formula  space group  method  formation energy [eV atom⁻¹]
Mg5Zn3  P63/mcm  DFT-r2SCAN  -0.06
FeO4Pd  I4_1md, no. 109  r2SCAN+U  -0.89